Simulation summary

CuFe<sub>2</sub>Ni<sub>5</sub> in I4/mmm; r²SCAN; ε″ (interband, 0.5 eV): 29; ε″ (interband, 0.75 eV): 27; ε″ (interband, 1 eV): 24; ε″ (interband, 1.25 eV): 31; ε″ (interband, 1.5 eV): 36; ε″ (interband, 2 eV): 27